First-principles data

Calculations on orthorhombic Ga1 Sc3 Si2 (Immm) with DFT-PBEsol yield an atomic volume of 18.1 Å³ per atom. With DFT-PBEsol, we obtain for orthorhombic Pd1 Si1 Zr1 (Pnma) a modulus of rigidity (Hill average) of 99.69 GPa, a Young's modulus (Voigt–Reuss–Hill average) of 251.7 GPa, a VRH Poisson's ratio of 0.263, a polycrystalline longitudinal sound velocity of 6.313 km s⁻¹, a transverse elastic wave velocity in the polycrystal of 3.582 km s⁻¹ and a Debye temperature from elastic constants of 469.8 K. Calculations on tetragonal As1 Li1 N2 (I-42d) with hybrid DFT (HSE06) yield a lowest optical-branch frequency at the BZ center (negative for an imaginary mode) of 303.6 cm^-1. With r2SCAN+D3(BJ), we obtain for rhombohedral Hf3 S2 Se1 Te3 (R3) (-3% biaxial strain in the (0001) plane) a lowest optical-branch frequency at the BZ center (negative for an imaginary mode) of 67.29 cm^-1.